Relaxed structures from a DFT study of the reaction C7H15F3NSi* → CH2* + C6H13F3NSi* at a full inhibitor layer of (dimethylamino)dimethyl(3,3,3-trifluoropropyl)silane (bound by SiMe2(C2H4CF3)(NMe2) → SiC7H15NF3* + ½ H2; 1.9 per nm²) on bare Ru(0001)

They can include metastable forms and reference structures, such as a clean host or a free molecule. Learned potentials proposed many of the starting structures, and made any amorphous part.

A slab (C21F9H45N3Ru100Si3), relaxed in r2SCAN+rVV10 with the first 50 atoms held:
181
Lattice="13.485 0 0 -6.7425 11.6784 0 0 0 30" pbc="T T F"
Ru 0 1.557 6
Ru 2.697 1.557 6
Ru 5.394 1.557 6
Ru 8.091 1.557 6
Ru 10.788 1.557 6
Ru -1.349 3.893 6
Ru 1.348 3.893 6
Ru 4.045 3.893 6
Ru 6.742 3.893 6
Ru 9.439 3.893 6
Ru -2.697 6.229 6
Ru 0 6.229 6
Ru 2.697 6.229 6
Ru 5.394 6.229 6
Ru 8.091 6.229 6
Ru -4.046 8.564 6
Ru -1.349 8.564 6
Ru 1.348 8.564 6
Ru 4.045 8.564 6
Ru 6.742 8.564 6
Ru -5.394 10.9 6
Ru -2.697 10.9 6
Ru 0 10.9 6
Ru 2.697 10.9 6
Ru 5.394 10.9 6
Ru 1.348 0.779 8.126
Ru 4.045 0.779 8.126
Ru 6.742 0.779 8.126
Ru 9.439 0.779 8.126
Ru 12.136 0.779 8.126
Ru 0 3.114 8.126
Ru 2.697 3.114 8.126
Ru 5.394 3.114 8.126
Ru 8.091 3.114 8.126
Ru 10.788 3.114 8.126
Ru -1.349 5.45 8.126
Ru 1.348 5.45 8.126
Ru 4.045 5.45 8.126
Ru 6.742 5.45 8.126
Ru 9.439 5.45 8.126
Ru -2.697 7.786 8.126
Ru 0 7.786 8.126
Ru 2.697 7.786 8.126
Ru 5.394 7.786 8.126
Ru 8.091 7.786 8.126
Ru -4.046 10.121 8.126
Ru -1.349 10.121 8.126
Ru 1.348 10.121 8.126
Ru 4.045 10.121 8.126
Ru 6.742 10.121 8.126
Ru 2.697 1.555 10.223
Ru 8.093 1.555 10.249
Ru 1.343 3.881 10.249
Ru 9.442 3.894 10.245
Ru -2.709 6.217 10.224
Ru 2.694 6.225 10.238
Ru -1.345 8.576 10.238
Ru 4.043 8.574 10.23
Ru -5.397 10.895 10.249
Ru 0.002 1.564 10.261
Ru 5.394 1.562 10.254
Ru 10.789 1.56 10.251
Ru -1.337 3.884 10.275
Ru 4.051 3.883 10.251
Ru 6.744 3.898 10.251
Ru -0.009 6.229 10.251
Ru 5.402 6.232 10.261
Ru 8.09 6.23 10.265
Ru -4.054 8.563 10.255
Ru 1.342 8.571 10.251
Ru 6.745 8.566 10.266
Ru -2.696 10.9 10.258
Ru -0.001 10.9 10.251
Ru 2.693 10.899 10.258
Ru 5.39 10.904 10.251
Ru 1.359 0.757 12.277
Ru 4.045 0.785 12.291
Ru 6.727 0.804 12.294
Ru 9.453 0.811 12.295
Ru 12.121 0.766 12.295
Ru 5.443 3.105 12.305
Ru 8.104 3.116 12.297
Ru 10.778 3.078 12.3
Ru 2.71 3.152 12.326
Ru 4.069 5.406 12.314
Ru 6.743 5.426 12.305
Ru -1.365 5.46 12.301
Ru 1.36 5.451 12.298
Ru -2.674 7.778 12.287
Ru 0.006 7.776 12.275
Ru 2.695 7.792 12.289
Ru 5.384 7.793 12.299
Ru -1.379 10.137 12.28
Ru -4.042 10.157 12.295
Ru 6.74 10.154 12.287
Ru 0.012 3.071 12.411
Ru 9.455 5.455 12.355
Ru 8.075 7.82 12.399
Ru 1.305 10.149 12.381
Ru 4.031 10.093 12.358
C 2.622 4.527 14.007
C -2.971 6.308 14.033
H -2.577 7.404 14.136
H 2.923 7.881 14.139
C 3.688 8.768 14.068
H 1.799 5.331 14.167
H 3.55 5.027 14.398
H -2.122 5.742 14.459
H 4.596 8.308 14.49
H -0.82 9.438 14.643
H 6.427 0 14.741
N 8.243 7.979 14.738
H -5.072 10.083 14.696
N 1.159 10.163 14.698
H 3.031 1.118 14.766
N 0.281 2.939 14.806
H 0.414 8.165 14.768
H -3.518 9.235 14.78
H 8.09 0.594 14.9
H 0.574 0.835 14.856
H 12.375 1.366 14.876
H 7.253 4.972 14.877
H 10.261 0.505 15.04
H -1.678 3.666 15.016
H 6.305 7.194 15.041
H 6.429 8.97 15.083
C -4.549 9.223 15.139
C 0.141 9.174 15.106
H -0.412 4.904 15.153
C 0.668 11.473 15.187
C -0.108 1.59 15.255
Si 1.992 3.323 15.284
H 8.988 3.318 15.299
Si 9.165 6.527 15.296
Si 2.83 9.82 15.335
C -0.681 3.879 15.415
C 6.915 8.034 15.376
C 3.066 1.812 15.615
H 4.086 2.222 15.606
C 7.937 5.175 15.712
C 3.668 11.409 15.798
H 4.741 11.22 15.855
F 6.608 2.583 16.031
C 8.588 3.871 16.159
H -0.005 9.17 16.194
H -4.546 9.34 16.23
F -2.419 11.006 16.271
H 0.546 11.468 16.278
H -0.135 1.527 16.355
H -0.704 3.777 16.508
H 7.337 5.573 16.539
H 7.002 8.021 16.471
H 4.351 7.477 16.636
H 1.827 7.981 16.59
H 10.073 0.103 16.769
H 1.493 5.235 16.826
H -2.759 7.748 16.832
H 1.933 0.423 16.852
C 2.822 1.054 16.921
C 7.601 2.975 16.854
H 9.406 4.033 16.868
C 1.936 4.241 16.93
C -3.497 6.949 16.936
C 2.57 8.729 16.881
C 3.964 0.145 17.288
F 8.193 1.857 17.331
H 2.964 4.37 17.283
H -2.967 6.071 17.317
C 3.759 7.933 17.435
F 5.07 0.826 17.643
F 5.333 9.712 17.609
H 1.386 3.715 17.716
H 9.272 7.251 17.706
H 2.104 9.302 17.691
H 2.684 1.719 17.777
F 7.014 3.574 17.913
H 3.41 7.117 18.073
C 4.709 8.722 18.289
F -3.097 11.022 18.329
F 5.684 7.931 18.79
F 4.095 9.303 19.336
